Calculated properties

Q: What does HSE06 hybrid DFT give for Sb substituting for S in Rb2Cu2STe in Amm2 (1 in 6)?
A: The calculated largest eigenvalue gap in the neighborhood of the Fermi level is 1.242 eV, the calculated occupied-unoccupied gap is 1.033 eV, the total spin moment ms of the cell is 1 μ_B and the maximum site-projected spin moment is 0.258 μ_B.

Task: estimate the PBEsol+SOC result for the (100) surface of TiAgAl2 in I-4m2 (5.8 Å film).
Answer: WF 4.15 eV

Q: What does DFT-LDA give for tetragonal Au1 Cu1 Pt4 in P4/mmm?
A: The electronic DOS in a window of about ±0.2 eV centered on the Fermi energy is 1.263 states/eV per atom.

Task: estimate the B1WC result for a neutral Si-site vacancy (VSi) in cubic H6 K2 Si1 in Fm-3m (36-atom cell).
Answer: calculated largest eigenvalue gap in the neighborhood of the Fermi level 3.032 eV and calculated occupied-unoccupied gap 3.032 eV

Q: What does WC give for a (100) film of BeCN2 (about 9 Å thick (on the ordered crystal's own axes))?
A: The calculated VBM–CBM gap is 3.81 eV.

Task: estimate the HSE06 hybrid DFT result for a neutral Al-site vacancy (VAl) (site 1 of 3) in monoclinic Al6 As5 P1 in C2 (48-atom cell).
Answer: calculated largest eigenvalue gap in the neighborhood of the Fermi level 0.994 eV, calculated occupied-unoccupied gap 0.702 eV, total spin moment ms of the cell 3 μ_B and maximum site-projected spin moment 0.400 μ_B

Task: estimate the DFT (PBEsol) result for tetragonal Mn1 Ru1 Sc1 Si2(100) in I-4m2 (3.9 Å film).
Answer: net magnetization 0.69 μB/atom

Task: estimate the HSE06 hybrid DFT result for trigonal Cs1 Mo1 O6 Te1(11-20) in P312 (8.0 Å film).
Answer: electronic DOS in a window of about ±0.2 eV centered on the Fermi energy 0.209 states/eV per atom

Task: estimate the HISS result for rhombohedral Bi2 Pt1 Se1(11-20) in R-3m (4.0 Å film).
Answer: calculated VBM–CBM gap 0.00 eV

Task: estimate the PET-OMat-S (machine-learned potential) result for Zr6CuTe2 in P-62m.
Answer: bulk modulus B0 107 GPa

Q: What does HSE06 hybrid DFT give for a neutral Ga-site vacancy (VGa) in monoclinic Ca1 Ga1 Ir2 Y1 in C2 (35-atom cell, from the pure elements) (remark: doubtful: it includes the strain energy of another functional's geometry)?
A: The E_form is 2.92 eV.

Q: What does DD-RSH-CAM give for In on the Sr site (InSr) (6-fold site) in tetragonal O5 Si1 Sr3 in P4/ncc (1 in 12) (remark: doubtful)?
A: The calculated largest eigenvalue gap in the neighborhood of the Fermi level is 2.817 eV.